* NaCaVO$_{4}$ [Cmcm, No. 63], $\mathrm{Sn_{V}}$ center, 1 of 4 replaced: r²SCAN (remark: doubtful: two programs disagree under PBEsol) total magnetic moment per cell 1 μ_B, largest on-site spin moment 0.357 μ_B
* rhombohedral LiNbO$_{3}$ [R3c, No. 161], $\mathrm{Sb_{Li}}$ center, 1 of 8 replaced: optB88-vdW (remark: doubtful) total magnetic moment per cell 0.339 μ_B, largest on-site spin moment 0.065 μ_B
* LaPO$_{4}$ [P6$_{2}$22, No. 180], neutral $\mathrm{Cu_{i}}$ center, calculated in a cell of 36 atoms: r²SCAN total magnetic moment per cell 1 μ_B, largest on-site spin moment 0.134 μ_B
* monazite-type CaSeO$_{4}$, neutral $\mathrm{V_{Ca}}$ center, calculated in a cell of 24 atoms: WC total magnetic moment per cell 2 μ_B, largest on-site spin moment 0.513 μ_B
* HfFe$_{2}$Al [P4/mmm, No. 123], neutral $\mathrm{Fe_{Hf}}$ center, calculated in a cell of 32 atoms: r²SCAN (remark: doubtful: two programs disagree under PBEsol) total magnetic moment per cell 24.06 μ_B
* InAlB2N4 [Pmm2], neutral Al vacancy, 32-atom cell: r2SCAN+D3(BJ) total magnetic moment per cell 1 μ_B, largest on-site spin moment 0.349 μ_B
* CuAlCl$_{4}$ [I$\bar{4}$, No. 82], $\mathrm{Ge_{Al}}$ center, 1 of 5 replaced: mTASK total magnetic moment per cell 1 μ_B, largest on-site spin moment 0.170 μ_B
* Ba2LuBiO6 [C2/m], Ge substituting for Bi, 1 in 4: r2SCAN+D3(BJ) total magnetic moment per cell 1 μ_B, largest on-site spin moment 0.193 μ_B
* Ti3CrTe8 [R-3m], neutral O interstitial, 24-atom cell: HSE06 total magnetic moment per cell 5.697 μ_B, largest on-site spin moment 3.324 μ_B
* 2H-NbS2 [P63/mmc], Gd substituting for Nb, 1 in 8: AM05+U+SOC (remark: doubtful) total magnetic moment per cell 7.027 μ_B
* GaSF [Pnnm], P substituting for S, 1 in 8: vdW-DF2 total magnetic moment per cell 1 μ_B, largest on-site spin moment 0.729 μ_B
* Cs$_{2}$GeSe$_{3}$ [C2/m, No. 12], $\mathrm{Sb_{Se}}$ center (site 1 of 3), 1 of 18 replaced: r2SCAN+D3(BJ) total magnetic moment per cell 1 μ_B, largest on-site spin moment 0.358 μ_B
* ordered Ba$_{0.25}$Sr$_{0.5}$Ca$_{0.25}$Se [P2/m, No. 10], $\mathrm{Sb_{Se}}$ center (next to 2 Ba, 1 Ca and 3 Sr), 1 of 16 replaced: r²SCAN total magnetic moment per cell 1 μ_B, largest on-site spin moment 0.520 μ_B
* Li2O [Fm-3m], Cd substituting for Li, 2.5% Cd: PBEsol+D3(BJ) total magnetic moment per cell 1 μ_B, largest on-site spin moment 0.130 μ_B
* AgAlSSe [I2$_{1}$2$_{1}$2$_{1}$, No. 24], $\mathrm{Zn_{Al}}$ center, 1 of 8 replaced: GGA-PBEsol (remark: doubtful) total magnetic moment per cell 0.419 μ_B, largest on-site spin moment 0.057 μ_B
* In5Ga3Te4Se4 [Cm], neutral In vacancy (site 5 of 5), 48-atom cell: HISS (remark: doubtful) total magnetic moment per cell 1 μ_B
* ordered Cd$_{0.5}$Hg$_{0.25}$Zn$_{0.25}$Te [Amm2, No. 38], vanadium atom occupying a Zn lattice site, 1 of 4 replaced: r²SCAN total magnetic moment per cell 3 μ_B, largest on-site spin moment 2.678 μ_B
* TlCr5S8 [C2/m], neutral Cr vacancy (site 3 of 3), 28-atom cell: HSE06 (remark: not the ground state; doubtful: a reported test of magnetic order or of stability may not show what is said of it) total magnetic moment per cell 24 μ_B
* barite-type BaCrO$_{4}$, vanadium atom occupying a Cr lattice site, 1 of 8 replaced: r²SCAN total magnetic moment per cell 1 μ_B, largest on-site spin moment 0.653 μ_B
* YSc$_{4}$In$_{2}$N$_{7}$ [C2/m, No. 12], $\mathrm{Pb_{Sc}}$ center (site 2 of 2), 1 of 8 replaced: LDA (remark: doubtful: the moment doesn't fit the electron count, so bands are partly filled on this k-mesh) total magnetic moment per cell 0.508 μ_B, largest on-site spin moment 0.109 μ_B
* hexagonal InGaO$_{3}$, $\mathrm{Ta_{Ga}}$ center, 1 of 6 replaced: GGA-PBEsol (remark: doubtful: the k-mesh, or the interpolation on it, may be too coarse) total magnetic moment per cell 0.183 μ_B, largest on-site spin moment 0.040 μ_B
* 3R-ScCuO$_{2}$, $\mathrm{Pt_{Sc}}$ center, 1 of 7 replaced: r²SCAN total magnetic moment per cell 1 μ_B, largest on-site spin moment 0.623 μ_B
* CsMnF$_{4}$ [P4/n, No. 85], neutral $\mathrm{V_{Mn}}$ center, calculated in a cell of 24 atoms: HISS total magnetic moment per cell 11 μ_B, largest on-site spin moment 3.422 μ_B
* WO3 [P-421m], Au substituting for W, 25% Au: LDA (remark: doubtful: the moment doesn't fit the electron count, so bands are partly filled on this k-mesh) total magnetic moment per cell 0.617 μ_B, largest on-site spin moment 0.141 μ_B
* Na2YInI6 [R3], neutral Na vacancy (site 2 of 2), 30-atom cell: LDA (remark: doubtful: the k-mesh, or the interpolation on it, may be too coarse) total magnetic moment per cell 0.000 μ_B, largest on-site spin moment 0.000 μ_B
* LuVO$_{4}$ [C2/c, No. 15], $\mathrm{Se_{V}}$ center, 1 of 4 replaced: r²SCAN total magnetic moment per cell 1 μ_B, largest on-site spin moment 0.259 μ_B
* PbN3Br [No. 62], C atom occupying a N lattice site (site 3 of 3), 1 in 24: GGA-PBEsol total magnetic moment per cell 1 μ_B, largest on-site spin moment 0.209 μ_B
* α-PbO2-type SnO2 [Pbcn], Lu substituting for Sn, 25% Lu: optB86b-vdW total magnetic moment per cell 1 μ_B, largest on-site spin moment 0.189 μ_B
* HgTeSe$_{2}$, $\mathrm{As_{Se}}$ center in a sheet, 1 of 24 replaced: LDA total magnetic moment per cell 0.987 μ_B, largest on-site spin moment 0.178 μ_B
* CsC$_{2}$O$_{2}$ [C2/m, No. 12], neutral $\mathrm{H_{i}}$ center, calculated in a cell of 40 atoms: LDA total magnetic moment per cell 0.999 μ_B, largest on-site spin moment 0.212 μ_B
* Ba2TiO4 [P21/c], Fe substituting for Ti, 1 in 4: TM total magnetic moment per cell 0.000 μ_B, largest on-site spin moment 0.017 μ_B
* 2H-MoTe$_{2}$, vanadium atom occupying a Mo lattice site, 1 of 8 replaced: rVV10 (remark: doubtful: the moment doesn't fit the electron count, so bands are partly filled on this k-mesh) total magnetic moment per cell 0.690 μ_B, largest on-site spin moment 0.363 μ_B